DFT results

When an excess Bi atom in non-crystalline Ni50Ta50 (initially placed in the largest voids and relaxed, averaged over sites) is calculated with r2SCAN (remark: a learned potential made the glass), the net Bader charge on Bi at the saddle point of the lowest-barrier jump is -0.31 e, the Bader volume of Bi at the saddle point of the lowest-barrier hop is 21.2 Å^3, the magnetic moment of Bi at the saddle point of the lowest-barrier hop is 0 μB and the d_NN(Bi) at the saddle point of the lowest-barrier hop is 2.49 Å.
We ran RPBE on r²SCAN geometries on Zn migration by the vacancy mechanism in MoP [P-6m2] (on Mo's site, paired with a vacancy of Mo) (remark: the same calculation in r2SCAN missed its lab check; a structure wasn't relaxed in its final electronic state; a saddle isn't fully relaxed) and found that its activation energy of diffusion at a fixed vacancy concentration is 3.42 eV.
When the decomposition of Si2H6* to SiH3SiH2* + H* over silicon-terminated NiSi2(111) with preadsorbed chlorine (9.5 atoms/nm²) (lateral cell area: 1.15 nm²) is calculated with harmonic transition-state theory on RPBE//rev-vdW-DF2 (remark: the surface itself rearranges; the layer rearranges into a higher form than its reference, and a lower one may exist), the common logarithm of the rate constant of the back reaction in s⁻¹ per site, at 300 °C and unit coverages is 6.1 and the log10 of the reactive sticking probability at 300 °C, assuming no blocking by the layer is -27.2.
We ran r2SCAN on one hydrogen atom introduced into the amorphous Ta75Si25 structure (saddle point that sets the percolation threshold energy in one cell, nearby Ta at 1.85, 1.89 and 1.91 Å, not ZPE-corrected) (remark: this method missed its lab check on diffusion barriers; for H in metallic glasses such barriers are mostly above the measured ones; a learned potential made the glass) and found that its permeability activation energy E_Φ per atom referenced to H2(g) is 0.08 eV and its energy barrier to diffusion E_diff is 0.54 eV.
When F at the Σ5 (210)[001] symmetric tilt grain boundary in fcc Ir (replacing Ir, 1.21 solute atoms per nm²) is calculated with PBEsol with spin–orbit coupling + Landauer transport (remark: the same calculation in r2SCAN missed its lab check on pure metals' clean boundaries; may not be converged), the solute-induced increase in specific grain boundary resistance is 0.135 fΩ m², the RA product is 0.634 fΩ m², the ⟨R⟩, average electron reflection probability is 55.3 % and the G/A (Landauer) is 0.8732 ×10¹⁵ S/m².
We ran r²SCAN+rVV10 on rev-vdW-DF2 geometries on an ordered monolayer of the amine C4H11N (R-NH2 → RNH2*, R = butyl) on uncoated AlN(10-10) substrate (remark: this kind of calculation missed its lab check; at one density or more, protons moved, so the layer isn't quite the equation's product) and found that its most favourable monolayer density in terms of energy per molecule (of 2.59, 3.24 and 4.32) is 2.59 molecules/nm².
When the band of the bend of SiH bonded to three Ru (mixed with the antisymmetric stretch of H bonded to Ru and Si; the lower in wavenumber of 2 such; 2 modes per cell) at the reacting site before the step SiH3* → SiH2* + H* (earlier: SiH4 dissociates at its bond to H) on adsorbate-free Ru(0001) (A_cell = 1.0 nm²) is calculated with rev-vdW-DF2 (remark: such values missed their lab check in r2SCAN+rVV10; other bonds also changed, which the equation doesn't show), the intensity-weighted average harmonic wavenumber is 481 cm-1.
When an O atom (bonded to 4 Zn; 2.88 Å from the defect) at an O vacancy with one H 2.3 Å away (charge -1; as H on metal; the missing O was bonded to 1 In and 4 Zn; the metals nearest to the vacant site are Zn at 1.5 Å, Zn at 1.7 Å, Zn at 2.0 Å, Zn at 2.4 Å and In at 2.4 Å) in amorphous In-Zn-O with In:Zn = 1:5 is calculated with r2SCAN (remark: not checked against measurements; a learned potential made the glass; it may ionize in a larger cell; metals trap two of the electrons, and in HSE06 such forms are almost never as stable as charge +1; without the cell's charged background, about 0.2 eV higher per unit of positive charge; with the core hole its sign may differ), the initial-state ΔBE(O 1s) vs. the O mean in the defect-free film is 0.16 eV and the O 1s BE shift (initial state only, same atom, defective minus pristine) is -0.09 eV.
We ran r²SCAN+rVV10//rev-vdW-DF2 on CH3F adsorbed on Al-terminated D023-ZrAl3(110) (remark: the same calculation in rev-vdW-DF2 missed its lab check on binding energies) and found that its Gibbs adsorption energy within the harmonic approximation at 200 °C and 10 Pa is 0.69 eV, its Gibbs adsorption energy within the harmonic approximation at 300 °C and 10 Pa is 0.89 eV and its Gibbs adsorption energy within the harmonic approximation at 400 °C and 10 Pa is 1.09 eV.
When Ti at the B position in c-boron nitride (μ_tot(q = +1) = 0 μB, μ_tot(q = 0) = 1 μB) is calculated with r2SCAN, the mass-weighted lattice relaxation ΔQ between the +1 and 0 charge states is 0.49 amu^½ Å and the largest shift in atomic position between the relaxed +1 and 0 charge states is 0.04 Å.
We ran LAK ΔSCF on r²SCAN geometries on an O atom (neighbours Ga at 1.81 Å (which has 4 O), Ga at 1.85 Å (4 O), In at 2.52 Å (6 O); 2.66 Å from the defect) at interstitial H (charge -1; as H on metal; nearest metals Zn at 1.6 Å, Ga at 2.2 Å, Ga at 2.6 Å, Ga at 3.0 Å and Zn at 3.1 Å) in amorphous phase of In-Ga-Zn-O with 1:1:4 cation stoichiometry (remark: not checked against measurements; a learned potential made the glass; usually not the lowest form at this charge; includes a lasting rearrangement of the glass; without the cell's charged background, about 0.2 eV higher per unit of positive charge) and found that its ΔBE(O 1s) relative to the O mean in the defect-free film is -0.40 eV.
When SiH3CH3* → SiH2CH3* + H* on F-precovered, Si-terminated tetragonal MoSi2(112) (16.9 F/nm²) (lateral cell area: 1.24 nm²) is calculated with RPBE//rev-vdW-DF2 (remark: the surface itself rearranges; the layer has a lower arrangement that the search missed; the layer rearranges into a higher form than its reference, and a lower one may exist; may include a further rebuilding of the surface; only an estimate, as no saddle converged; the reactant is unbound in this method, so this means little), the activation barrier relative to the adsorbed reactant is 2.05 eV.
When a Si atom (bonded to 4 Si at 2.36 to 2.63 Å; 2.1 Å from the defect's centre; 3.4 Å into the Si from the interface) at a Si vacancy (charge -1; spin moment 1 μB; 2.1 Å into the Si from the interface) in a stack of SiO2 on Si(001) with 1.5% biaxial tension is calculated with PBEsol ΔSCF on HSE06 geometries (remark: atoms' shifts narrowly missed their lab check; one small model of the interface; the mean of any spin-split line; atoms move off their sites; the frozen core made Si's shifts 12% too large in test molecules), the Si 2p BE shift (zero at the mean line inside defect-free Si) is -0.74 eV.
When a single copper adatom on two pseudomorphic layers of Zn on Cu(100) is calculated with r²SCAN+rVV10 (remark: a lower site may have been missed; probably depends on the cell's size; the added element's arrangement is assumed), the nearest Zn neighbor distance in the transition-state geometry of the most favorable hop is 2.29 Å, the vertical distance above the clean surface's outermost atom at the saddle of the minimum-barrier hop is 1.21 Å, the q_Bader(TS), lowest-barrier hop is -0.14 e and the abs(μ_spin) on the adatom (Hirshfeld, easiest-hop saddle) is 0.00 μB.
We ran RPBE on Ti at the coincidence interface of Rh(111) with TiN(001) (one solute atom per 1.00 nm², matched at 16:11 surface cells, rotated by 4.3°, TiN strained by 2.4% and -0.8%) (remark: not checked against measurements; an idealized interface, with no sites tried inside the TiN) and found that its minimum segregation energy over all sites, relative to a substitutional site in bulk Rh (negative if bound) is -0.14 eV.
We ran r²SCAN ΔSCF on HSE06 geometries on a Si atom (bonded to 1 O at 1.60 Å and 3 Si at 2.33 to 2.53 Å; bonded to the added O; 0.5 Å into the Si from the interface) at a Si dangling bond (backed by three Si) with added O (charge -1; 0.1 Å into the amorphous HfO2 from the interface) in a stack of HfO2 on Si(001) (remark: atoms' shifts narrowly missed their lab check; one small model of the interface; the frozen core made Si's shifts 12% too large in test molecules) and found that its change in the same atom's Si 2p binding energy on introducing the defect is 0.35 eV.
When the ligand transfer F* + SiCl4 → Cl* + SiFCl3, which hands Cl to a top Al atom (originally bonded to 5 F; already with 1 Cl in place of as many F) on surface site with coordination number 5 on α-AlF3(01-12) (A = 1.92 nm² per surface cell) is calculated with HSE06-D3(BJ)//r²SCAN+rVV10 (remark: r2SCAN+rVV10 missed its lab check on barriers; other bonds change too; the barrier may be largely the molecule's release from another site), the activation energy E_a, referenced to the adsorbed state is 0.67 eV, the E_TS relative to the separated reactants is 0.02 eV and the reverse activation energy from the adsorbed products is 0.14 eV.
When a Ga atom (bonded to 4 O; 2.98 Å from the defect) at interstitial H (charge -1; as H on metal; nearest metals In at 1.8 Å, In at 2.0 Å, Ga at 2.7 Å, Ga at 2.9 Å and Ga at 3.0 Å) in amorphous In-Ga-O with In:Ga = 1:2 is calculated with HSE06 on r²SCAN geometries (remark: such values missed their lab check; a learned potential made the glass; usually not the lowest form at this charge), the ⁷¹Ga C_Q is 10.1 MHz.
When SiH4 on Mo(110) with 6.2 preadsorbed I atoms per nm² (lateral cell area: 1.12 nm²) is calculated with rev-vdW-DF2 (remark: the layer rearranges into a higher form than its reference, and a lower one may exist; it may split as it lands), the minimum adsorbate–surface Si–Mo distance is 2.48 Å, the minimum adsorbate–surface H–Mo distance is 1.79 Å and the max. Si-H bond length (adsorbate) is 1.73 Å.
When the H3O⁺-assisted cleavage of the Si-Si bond in the silicon model cluster Si(SiH3)3-SiH3 by HF in water (3 more waters included explicitly, 1 mol dm⁻³ etchant with its components already associated, proceeds directly with no adduct) is calculated with B3LYP-D4/C-PCM (remark: this method missed its lab check), the Gibbs free energy rise ΔG (25 °C, between the two barrier-defining points of ωB97M-V) is 192.4 kJ/mol.
When the reaction O-H* + O-SiH2Me* → (O)2SiHMe* + H2 (later ligand exchange; following O-H* + SiH3Me → O-SiH2Me* + H2; the grafted Si is bonded to one O of the surface) on amorphous SiO2 surface with an OH density of 4.1 nm⁻² (lateral cell area of 1.45 nm²) is calculated with transition-state theory on rev-vdW-DF2//r²SCAN+rVV10 (remark: r2SCAN+rVV10 missed its lab check on barriers; one patch of a glass that a learned potential made), the lg(k/s⁻¹) at 100 °C is -3.6, the lg(k/s⁻¹) at 200 °C is -0.3, the lg(k/s⁻¹) at 300 °C is 1.7 and the lg(k/s⁻¹) at 400 °C is 3.2.
When gaseous Ni(dmae)2 (name: bis(2-dimethylaminoethoxo)nickel) is calculated with ωB97M-V//ωB97X-D3(BJ), the lowest-energy spin multiplicity is 1.
When an O atom (bonded to 3 In and 1 Zn at 2.04 to 2.23 Å) in amorphous In-Zn-O with In:Zn = 2:1 (defect-free, melt-quenched sample 7) is calculated with r2SCAN (remark: such values missed their lab check; a learned potential made the glass), the C_Q (e²qQ/h) of ¹⁷O is 2.29 MHz and the η_Q is 0.54.
When O_i in a-InGaZnO4 (at a site where it rests at charge 0 as a peroxide ion, with O bonded to Ga at 2.04 Å, Zn at 2.16 Å, In at 2.27 Å, and O bonded to Ga at 2.06 Å, Ga at 2.15 Å, In at 2.42 Å) is calculated with HISS (remark: a learned potential made the glass; not checked against measurements, and a related check on crystals missed; a single hole may be bound too weakly; one site in one model; a lower form of another sort isn't counted), the (0/1-) level's depth below the conduction band minimum is 0.83 eV and the (0/1-) level relative to the valence band maximum is 2.66 eV.